HSE06+D3 predicts that COTe in R3m, no. 160 (P = 1 GPa) has a minimum optical phonon frequency ω_min at the Γ point (imaginary modes negative) of 88.45 cm-1.

PBEsol+D3(BJ) gives CsKSF6 in P312 a volume of 21 Å3/atom.

GAM predicts that Sc₃HfCo₄ in Pmmm, no. 47 (NSP calculation) (remark: doubtful: it includes the strain energy of another functional's geometry) has an energy relative to the ferromagnetically initialized state of 39.30 meV per Co atom.

DFT (r2SCAN) predicts that UMo4C4 in I4/m has an elastic tensor component C33 of 402.9 GPa, an elastic tensor component C44 of 135.8 GPa, a Poisson's ratio (Voigt–Reuss–Hill average) of 0.291, an isotropic aggregate V_P of 6.113 km s⁻¹, a polycrystalline shear wave velocity of 3.317 km s⁻¹ and a Debye temperature derived from elastic moduli of 479.6 K.